HfZr3N4 in P-6m2, -2.25% biaxial strain in the (0001) plane, other dimensions held | GGA-PBEsol (remark: doubtful: the k-mesh, or the interpolation on it, may be too coarse) | DOS near E_F (about ±0.2 eV): 0.285 states/eV per atom
orthorhombic Ti₃Hf₂N₅ in Immm, +1.6% biaxial strain in the (001) plane | r²SCAN | DOS near E_F (about ±0.2 eV): 0.394 states/eV per atom | mean in-plane stress σ_∥ (positive = tensile): 8.430 GPa
monoclinic RuPd₃Pt₂Si₃ in Pm, -2.25% uniaxial strain along [100] | GGA-PBE | DOS near E_F (about ±0.2 eV): 0.401 states/eV per atom
hexagonal CrNbSi in P6̄2m, -0.8% uniaxial strain along [11-20] | GGA-PBE | DOS near E_F (about ±0.2 eV): 0.557 states/eV per atom | strain energy per atom: 0.804 meV/atom | σ (uniaxial, tension positive): -2.150 GPa
SnTiC2 in R-3m | LDA | DOS near E_F (about ±0.2 eV): 0.199 states/eV per atom | average Fermi velocity: 5.622 10⁵ m/s
monoclinic Sn₂Cu₅Ag in Pm, -2% biaxial strain in the (010) plane | optB88-vdW (remark: doubtful) | DOS near E_F (about ±0.2 eV): 0.265 states/eV per atom
hexagonal MoVN₂ in P6̄m2 | RPBE | DOS near E_F (about ±0.2 eV): 0.435 states/eV per atom | average Fermi velocity: 3.458 10⁵ m/s
orthorhombic NbTaO₄ in Cmmm, at 4 GPa | TPSS | DOS near E_F (about ±0.2 eV): 0.458 states/eV per atom
trigonal SnSiGe₂ in P3m1, +1.5% uniaxial strain along [11-20] | LDA+SOC | DOS near E_F (about ±0.2 eV): 0.066 states/eV per atom
orthorhombic NiPtPdMn in Pmmm, on the lattice of MnCoPtNi | GGA-PBEsol | DOS near E_F (about ±0.2 eV): 0.936 states/eV per atom | average Fermi velocity: 3.032 10⁵ m/s | spin polarization ratio near the Fermi energy: 14.05 % | largest atomic spin magnetic moment: 3.368 μB
B1 BeTe | SCAN | DOS near E_F (about ±0.2 eV): 0.292 states/eV per atom | average Fermi velocity: 7.166 10⁵ m/s | energy difference ΔE with respect to the zincblende phase: 567.5 meV/atom
MnP-type NiSi, +1% biaxial strain in the (001) plane | GGA-PBEsol | DOS near E_F (about ±0.2 eV): 0.256 states/eV per atom | strain energy per atom: 2.188 meV/atom | mean in-plane stress σ_∥ (positive = tensile): 2.939 GPa
NiSi2 in Fm-3m, -0.8% uniaxial strain along [001] | LDA | DOS near E_F (about ±0.2 eV): 0.293 states/eV per atom | average Fermi velocity: 6.672 10⁵ m/s | strain energy per atom: 0.160 meV/atom | σ (uniaxial, tension positive): -0.629 GPa
rhombohedral RuCo in R3̄m | GGA-PBE (remark: not the ground state) | DOS near E_F (about ±0.2 eV): 1.329 states/eV per atom | average Fermi velocity: 4.189 10⁵ m/s
LuRh3B2 in P6/mmm | GGA-PBE | DOS near E_F (about ±0.2 eV): 0.393 states/eV per atom
CrPtS4 in P2/m | rev-vdW-DF2 | DOS near E_F (about ±0.2 eV): 0.437 states/eV per atom | spin polarization ratio near the Fermi energy: 41.44 % | largest atomic spin magnetic moment: 2.495 μB
monoclinic TiNb₂Ta₂C₅ in Cm, -1.2% biaxial strain in the (010) plane | r²SCAN | DOS near E_F (about ±0.2 eV): 0.291 states/eV per atom
Ti2MoVSi4 in Pmm2, +3% biaxial strain in the (010) plane, other dimensions held | GGA-PBE | DOS near E_F (about ±0.2 eV): 0.693 states/eV per atom | strain energy per atom: 23.26 meV/atom | mean in-plane stress σ_∥ (positive = tensile): 7.960 GPa
orthorhombic TiSnPb₂Se₆ in Pmm2 | r2SCAN+rVV10 | DOS near E_F (about ±0.2 eV): 0.119 states/eV per atom
orthorhombic Ta₂AsP in Imm2, -1% biaxial strain in the (001) plane | RPBE | DOS near E_F (about ±0.2 eV): 0.129 states/eV per atom
tetragonal Ni₂CoSi₆ in I4/mmm, at 4.5 GPa | r²SCAN | DOS near E_F (about ±0.2 eV): 0.121 states/eV per atom
cubic LuH₂, -1% biaxial strain in the (111) plane | GGA-PBE | DOS near E_F (about ±0.2 eV): 0.189 states/eV per atom | average Fermi velocity: 7.261 10⁵ m/s | strain energy per atom: 1.441 meV/atom | mean in-plane stress σ_∥ (positive = tensile): -2.305 GPa
hexagonal Cs₃As in P6₃/mmc | r2SCAN+D4 (remark: doubtful) | DOS near E_F (about ±0.2 eV): 0.164 states/eV per atom
trigonal Re₂SSe₂Te in P3m1 | rSCAN | DOS near E_F (about ±0.2 eV): 0.749 states/eV per atom